| Crystal | Symmetry | Case | Method | Formation energy [eV] |
|---|---|---|---|---|
| YIn2(BO3)3 | P-3c1 | neutral O vacancy, O-rich | hybrid DFT (HSE06) | 5.8 |
| scheelite-type hafnium germanate | - | neutral oxygen vacancy, O-rich conditions | hybrid DFT (HSE06) | 4.3 |
| La₆MgAl₃AsSe₁₃ | P3, trigonal | neutral selenium vacancy, Se-rich conditions | DFT (r2SCAN) | 3.6 |
| NaSr₃GaSbAsTe₂ | P2₁/c, monoclinic | neutral tellurium vacancy, Te-rich conditions | r²SCAN+rVV10 | 4.6 |
| CoPt₂Cu | R3̄m, rhombohedral | neutral cobalt vacancy, Co-rich conditions | DFT (r2SCAN) | 0.7 |
| Ca₁₅Mg₆Sb₄As₂S₁₂ | C2/m, monoclinic | neutral sulfur vacancy, S-rich conditions | r²SCAN+rVV10 | 5.4 |
| VB₂O₄ | C2/c, monoclinic | neutral vanadium vacancy, V-rich conditions | r²SCAN+U | 2.6 |
| LiCaMg4Cr4Si5O20(AsO4) | C2 | neutral O vacancy, O-rich | r²SCAN+U | 2.8 |
| Mn₂Sc₃AlO₈ | P2₁/m, monoclinic | neutral oxygen vacancy, O-rich conditions | r²SCAN+U | 6.5 |
| Li4Sr2SbTe2Br | P3m1 | neutral Br vacancy, Br-rich | r²SCAN+rVV10 | 4.1 |
| Al₃₂AsP₃₁ | Pm, monoclinic | neutral aluminum vacancy, Al-rich conditions | DFT (r2SCAN) | 2.2 |
| KBa2BiI2 | P4/mmm | neutral I vacancy, I-rich | r²SCAN+rVV10 | 3.6 |